When SrYbI4 (#10) is calculated with r²SCAN+rVV10 shifted to the HSE06 gap, the refractive index at long wavelengths is 1.86, the electronic permittivity is 3.45, the refractive index at 589 nm is 1.91, the birefringence at long wavelengths is 0.043, the birefringence at 589 nm is 0.060 and the Abbe number is 20.
We ran r²SCAN shifted to the HSE06 gap on GaTiVO6 (#102) and found that its refractive index at long wavelengths is 2.58, its electronic permittivity is 6.67, its refractive index at 589 nm is 2.81, its birefringence at long wavelengths is 0.111, its birefringence at 589 nm is 0.096 and its onset of direct absorption at 1 per μm is 2.88 eV.
When RbNaSn2Br6 (R3) is calculated with r²SCAN+rVV10 shifted to the HSE06 gap, the refractive index at long wavelengths is 2.11, the electronic permittivity is 4.43, the refractive index at 589 nm is 2.33, the birefringence at long wavelengths is 0.018, the birefringence at 589 nm is 0.023 and the onset of direct absorption at 1 per μm is 2.37 eV.
We ran r²SCAN shifted to the HSE06 gap on CdGeTeO6 (#163) and found that its refractive index at long wavelengths is 1.90, its electronic permittivity is 3.61, its refractive index at 589 nm is 1.93, its birefringence at long wavelengths is 0.058, its birefringence at 589 nm is 0.059 and its Abbe number is 39.
When Cs4GaBr7 (#5) is calculated with r²SCAN+rVV10 shifted to the HSE06 gap, the refractive index at long wavelengths is 1.72, the electronic permittivity is 2.95, the refractive index at 589 nm is 1.75, the birefringence at long wavelengths is 0.013, the birefringence at 589 nm is 0.015 and the Abbe number is 29.
We ran r²SCAN+rVV10 shifted to the HSE06 gap on RbAuI6 (P-1) and found that its refractive index at long wavelengths is 2.65, its electronic permittivity is 7.03, its refractive index at 589 nm is 3.69, its birefringence at long wavelengths is 0.424, its birefringence at 589 nm is 0.974 and its onset of direct absorption at 1 per μm is 1.67 eV.
When Na3SrEu2BiSb2 (#38) is calculated with r²SCAN+rVV10 shifted to the HSE06 gap, the refractive index at long wavelengths is 2.95, the electronic permittivity is 8.70, the refractive index at 589 nm is 3.16, the birefringence at long wavelengths is 0.262, the birefringence at 589 nm is 0.361 and the onset of direct absorption at 1 per μm is 1.16 eV.
When Ba6Bi2AsN (#14) is calculated with r²SCAN+rVV10 shifted to the HSE06 gap, the refractive index at long wavelengths is 2.95, the electronic permittivity is 8.68, the refractive index at 589 nm is 3.89, the birefringence at long wavelengths is 0.082, the birefringence at 589 nm is 0.196 and the onset of direct absorption at 1 per μm is 1.42 eV.